We ran r²SCAN+rVV10 on cubic ordered Hg0.75Zn0.25S (P-43m, No. 215) and found that its shear modulus is 17 GPa and its Young modulus is 47 GPa.
When tetragonal PbLa2O2 (I4/mmm, No. 139) is calculated with r2SCAN, the shear modulus is 30.4 GPa and the Young modulus is 77 GPa.
We ran r2SCAN on GaAl4Sb5 (Imm2) and found that its shear modulus is 33 GPa and its Young modulus is 83 GPa.
We ran r²SCAN+U on orthorhombic MgVO3 (Cmcm, No. 63) and found that its shear modulus is 37 GPa and its Young modulus is 100 GPa.
We ran r²SCAN+rVV10 on vacancy-ordered double perovskite Cs2TeBr6 (Fm-3m) and found that its shear modulus is 9 GPa and its Young modulus is 22 GPa.
We ran r2SCAN on tetragonal Fe3B (I-4, No. 82) and found that its shear modulus is 95 GPa and its Young modulus is 246 GPa. In the lab, Fe3B (amorphous) shows a Young's modulus of 175.5 GPa (293 K).
We ran r²SCAN+rVV10 on monoclinic Li4P2O8·4H2O (P21/c, No. 14) and found that its shear modulus is 21 GPa and its Young modulus is 55 GPa.
When 211 MAX phase Ti2AlC is calculated with r2SCAN, the shear modulus is 124 GPa and the Young modulus is 290 GPa. In experiments on it, the shear modulus is 118 GPa and the Young's modulus is 277 GPa (MAX phase).
We ran r2SCAN on monoclinic Sc2MoO4(TeO3)2 (P21/c, No. 14) and found that its shear modulus is 29 GPa and its Young modulus is 72 GPa.
When half-Heusler VRuSb is calculated with r2SCAN, the shear modulus is 54 GPa and the Young modulus is 147 GPa.
When ZrSi2-type HfGe2 is calculated with r2SCAN, the shear modulus is 74 GPa and the Young modulus is 185 GPa.
When monoclinic KTlSe3 (P21/c, No. 14) is calculated with r2SCAN, the shear modulus is 6 GPa and the Young modulus is 15 GPa.